DFT results

Crystal, Space group, System, Method, ρ_ph(300 K) [uOhm cm], "Electron MFP at room temperature (r²SCAN, incl. SOC correction if any) [nm]", observed
scandium monosilicide, I41/amd, spin-orbit: if heavy, "phonons alone in r2SCAN, at 300 K", 37.75, 5.6, ScSi (Cmcm): resistivity = 30 μΩ cm (293 K)